DFT results

crystal, system, functional, remark, result
amorphous indium gallium zinc oxide with an atomic ratio of In:Ga:Zn = 5:1:3, "O atom (bonded to 4 Zn at 1.92 to 2.03 Å), no defects, quench #4", LAK on r²SCAN geometries, such values missed their lab check; a learned potential made the glass, quadrupole coupling C_Q of ¹⁷O 1.60 MHz
amorphous In-Ga mixed oxide with a molar In-to-Ga ratio of 3:1, "O atom (bonded to 4 In at 2.13 to 2.59 Å), no defects, quench #1", LAK on r²SCAN geometries, such values missed their lab check; a learned potential made the glass, quadrupole coupling C_Q of ¹⁷O 3.66 MHz
In2O3 (amorphous), "O atom (bonded to 3 In at 2.07 to 2.12 Å), no defects, quench #1", LAK on r²SCAN geometries, such values missed their lab check; a learned potential made the glass, quadrupole coupling C_Q of ¹⁷O 5.09 MHz
amorphous indium gallium zinc oxide with an atomic ratio of In:Ga:Zn = 3:1:2, "O atom (bonded to 2 In and 1 Zn at 1.92 to 2.10 Å), no defects, quench #1", HSE06 on r²SCAN geometries, such values missed their lab check; a learned potential made the glass, quadrupole coupling C_Q of ¹⁷O 4.39 MHz
amorphous In-Ga oxide (In:Ga = 1:1), "O atom (bonded to 1 In and 2 Ga; 3.18 Å from the defect) at interstitial H (charge +1; as a hydroxyl; nearest metals Ga at 2.4 Å, In at 2.7 Å, Ga at 2.8 Å, In at 2.9 Å and In at 3.1 Å)", r2SCAN meta-GGA, such values missed their lab check; a learned potential made the glass; includes a lasting rearrangement of the glass, quadrupole coupling C_Q of ¹⁷O 3.93 MHz; field-gradient asymmetry η 0.17
"a-InGaZnO4 (low density, 4.75 g/cc)", "O atom (bonded to 2 In and 1 Ga; 3.16 Å from the defect) at an O vacancy (charge +2; the missing O was bonded to 2 In and 1 Zn; nearest metals In at 2.5 Å, Zn at 2.6 Å, In at 2.7 Å, Ga at 3.3 Å and Ga at 3.6 Å)", r2SCAN meta-GGA, such values missed their lab check; a learned potential made the glass; the structure isn't a minimum in HSE06; includes a lasting rearrangement of the glass, quadrupole coupling C_Q of ¹⁷O 5.35 MHz; field-gradient asymmetry η 0.22
amorphous indium gallium zinc oxide with an atomic ratio of In:Ga:Zn = 2:3:1, "O atom (bonded to 2 In and 1 Ga at 1.84 to 2.10 Å), no defects, quench #2", LAK on r²SCAN geometries, such values missed their lab check; a learned potential made the glass, quadrupole coupling C_Q of ¹⁷O 4.50 MHz
amorphous In-Ga-Zn oxide (In:Ga:Zn = 10:1:1), "O atom (bonded to 4 In; 3.60 Å from the defect) at interstitial H (charge +1; as a hydroxyl; nearest metals In at 2.5 Å, In at 2.6 Å, In at 2.6 Å, In at 2.9 Å and In at 3.1 Å)", LAK on r²SCAN geometries, such values missed their lab check; a learned potential made the glass, quadrupole coupling C_Q of ¹⁷O -2.66 MHz
amorphous In-Zn mixed oxide with a molar In-to-Zn ratio of 1:5, "O atom (bonded to 1 In and 3 Zn at 1.94 to 2.26 Å), no defects, quench #2", LAK on r²SCAN geometries, "such values missed their lab check; a learned potential made the glass; the sign means little, as η is near 1", quadrupole coupling C_Q of ¹⁷O -2.50 MHz
amorphous indium gallium zinc oxide with an atomic ratio of In:Ga:Zn = 1:1:4, "O atom (bonded to 1 In, 1 Ga and 1 Zn at 1.82 to 2.14 Å), no defects, quench #1", r2SCAN meta-GGA, such values missed their lab check; a learned potential made the glass, quadrupole coupling C_Q of ¹⁷O -3.45 MHz; field-gradient asymmetry η 0.60
amorphous indium gallium zinc oxide with an atomic ratio of In:Ga:Zn = 2:1:2, "O atom (bonded to 2 Ga and 1 Zn at 1.81 to 1.93 Å), no defects, quench #3", r2SCAN meta-GGA, such values missed their lab check; a learned potential made the glass, quadrupole coupling C_Q of ¹⁷O 4.38 MHz; field-gradient asymmetry η 0.53
amorphous Ga-Zn mixed oxide with a molar Ga-to-Zn ratio of 5:1, "O atom (bonded to 2 Ga and 1 Zn at 1.81 to 2.07 Å), no defects, quench #2", HSE06 on r²SCAN geometries, such values missed their lab check; a learned potential made the glass, quadrupole coupling C_Q of ¹⁷O -4.45 MHz
amorphous In-Ga oxide (In:Ga = 1:5), "O atom (bonded to 1 In and 2 Ga; 3.95 Å from the defect) at an O vacancy holding two H (charge +2; as one H on metal and a hydroxyl; the missing O was bonded to 1 In and 3 Ga; nearest metals Ga at 1.9 Å, Ga at 2.2 Å, Ga at 2.3 Å, In at 2.5 Å and Ga at 3.6 Å)", HSE06 on r²SCAN geometries, such values missed their lab check; a learned potential made the glass, quadrupole coupling C_Q of ¹⁷O 4.30 MHz
amorphous In-Ga-Zn oxide (In:Ga:Zn = 5:1:6), "O atom (bonded to 2 In and 1 Zn at 1.95 to 2.07 Å), defect-free, quenched sample 1", r2SCAN meta-GGA, such values missed their lab check; a learned potential made the glass, quadrupole coupling C_Q of ¹⁷O 3.85 MHz; field-gradient asymmetry η 0.48
amorphous indium gallium zinc oxide with an atomic ratio of In:Ga:Zn = 3:1:1, "O atom (bonded to 2 In and 1 Ga; 3.28 Å from the defect) at an O vacancy (charge +2; the missing O was bonded to 2 In, 1 Ga and 1 Zn; nearest metals Zn at 2.1 Å, In at 2.5 Å, In at 2.5 Å, Ga at 2.7 Å and In at 3.5 Å)", HSE06 on r²SCAN geometries, such values missed their lab check; a learned potential made the glass; includes a lasting rearrangement of the glass, quadrupole coupling C_Q of ¹⁷O 3.10 MHz
amorphous In-Ga-Zn oxide (In:Ga:Zn = 4:1:1), "O atom (bonded to 1 In, 1 Ga and 1 Zn; 3.31 Å from the defect) at an O vacancy (charge +2; the missing O was bonded to 3 In and 1 Ga; nearest metals Ga at 1.6 Å, In at 2.1 Å, In at 2.5 Å, In at 2.8 Å and In at 3.3 Å)", HSE06 on r²SCAN geometries, such values missed their lab check; a learned potential made the glass, quadrupole coupling C_Q of ¹⁷O 3.93 MHz
Ga2O3 (amorphous), "O atom (bonded to 3 Ga; 3.54 Å from the defect) at interstitial H (charge +1; as a hydroxyl; nearest metals Ga at 2.3 Å, Ga at 2.3 Å, Ga at 2.8 Å, Ga at 2.8 Å and Ga at 3.2 Å)", LAK on r²SCAN geometries, such values missed their lab check; a learned potential made the glass, quadrupole coupling C_Q of ¹⁷O 6.05 MHz
amorphous In-Ga-Zn oxide (In:Ga:Zn = 1:3:2), "O atom (bonded to 3 Ga; 3.29 Å from the defect) at an O vacancy holding two H (charge 0; as two H on metals; the missing O was bonded to 1 In, 1 Ga and 2 Zn; nearest metals Zn at 1.7 Å, Ga at 1.9 Å, Zn at 2.3 Å, In at 2.4 Å and Zn at 3.5 Å)", LAK on r²SCAN geometries, "such values missed their lab check; a learned potential made the glass; the sign means little, as η is near 1", quadrupole coupling C_Q of ¹⁷O 4.37 MHz
amorphous In-Ga-Zn oxide (In:Ga:Zn = 1:3:6), "O atom (bonded to 2 In, 1 Ga and 1 Zn; 2.69 Å from the defect) at interstitial H (charge -1; as H on metal; nearest metals Zn at 1.7 Å, In at 1.8 Å, In at 2.7 Å, Zn at 3.3 Å and In at 3.4 Å)", r2SCAN meta-GGA, such values missed their lab check; a learned potential made the glass; usually not the lowest form at this charge, quadrupole coupling C_Q of ¹⁷O -1.36 MHz; field-gradient asymmetry η 0.73
amorphous In-Ga-Zn oxide (In:Ga:Zn = 2:2:1), "O atom (bonded to 2 In and 1 Ga; 3.25 Å from the defect) at interstitial H (charge -1; as a hydroxyl; nearest metals Ga at 2.4 Å, In at 2.6 Å, In at 2.7 Å, In at 3.2 Å and In at 3.2 Å)", r2SCAN meta-GGA, "such values missed their lab check; a learned potential made the glass; metals trap two of the electrons, and in HSE06 such forms are almost never as stable as charge +1; includes a lasting rearrangement of the glass", quadrupole coupling C_Q of ¹⁷O 3.69 MHz; field-gradient asymmetry η 0.78
amorphous indium gallium zinc oxide with an atomic ratio of In:Ga:Zn = 1:2:1, "O atom (bonded to 1 Ga and 2 Zn; 2.47 Å from the defect) at an O vacancy (charge 0; the missing O was bonded to 1 In, 2 Ga and 1 Zn; nearest metals Ga at 1.6 Å, In at 1.7 Å, Ga at 2.1 Å, Zn at 2.5 Å and Zn at 3.6 Å)", r2SCAN meta-GGA, such values missed their lab check; a learned potential made the glass, quadrupole coupling C_Q of ¹⁷O 4.07 MHz; field-gradient asymmetry η 0.03
amorphous In-Ga-Zn oxide (In:Ga:Zn = 2:1:3), "O atom (bonded to 3 In and 1 Zn at 2.01 to 2.37 Å), defect-free, quenched sample 2", r²SCAN with semicore states, such values missed their lab check; a learned potential made the glass, quadrupole coupling C_Q of ¹⁷O 2.37 MHz
amorphous In-Ga mixed oxide with a molar In-to-Ga ratio of 2:1, "O atom (bonded to 4 In; 3.31 Å from the defect) at an O vacancy (charge +2; the missing O was bonded to 2 In and 1 Ga; nearest metals Ga at 1.8 Å, In at 2.5 Å, In at 2.6 Å, In at 2.9 Å and In at 3.4 Å)", r2SCAN meta-GGA, such values missed their lab check; a learned potential made the glass; includes a lasting rearrangement of the glass, quadrupole coupling C_Q of ¹⁷O 1.85 MHz; field-gradient asymmetry η 0.83
amorphous indium gallium zinc oxide with an atomic ratio of In:Ga:Zn = 2:1:1, "O atom (neighbours Ga at 1.86 Å (which has 5 O), Zn at 1.87 Å (4 O), In at 2.05 Å (5 O); 2.51 Å from the defect) at an O vacancy (charge +2; the missing O was bonded to 2 In and 2 Zn; nearest metals Zn at 2.2 Å, Zn at 2.4 Å, In at 2.5 Å, In at 2.7 Å and Ga at 2.9 Å)", HSE06 on r²SCAN geometries, such values missed their lab check; a learned potential made the glass; includes a lasting rearrangement of the glass, quadrupole coupling C_Q of ¹⁷O 3.84 MHz; field-gradient asymmetry η 0.08
amorphous Ga-Zn mixed oxide with a molar Ga-to-Zn ratio of 1:2, "O atom (bonded to 4 Zn; 3.99 Å from the defect) at interstitial H (charge +1; as a hydroxyl; nearest metals Zn at 2.5 Å, Zn at 2.5 Å, Zn at 2.5 Å, Zn at 2.9 Å and Ga at 2.9 Å)", LAK on r²SCAN geometries, such values missed their lab check; a learned potential made the glass, quadrupole coupling C_Q of ¹⁷O 2.50 MHz
amorphous indium gallium zinc oxide with an atomic ratio of In:Ga:Zn = 3:2:1, "O atom (bonded to 2 In, 1 Ga and 1 Zn; to 2 Ga and 1 Zn without the defect; 3.14 Å from the defect) at an O vacancy (charge +2; the missing O was bonded to 2 In and 2 Ga; nearest metals In at 2.2 Å, Ga at 2.2 Å, Ga at 2.3 Å, In at 2.4 Å and In at 3.0 Å)", r2SCAN meta-GGA, "such values missed their lab check; a learned potential made the glass; includes a lasting rearrangement of the glass; the sign means little, as η is near 1", quadrupole coupling C_Q of ¹⁷O -2.74 MHz; field-gradient asymmetry η 0.95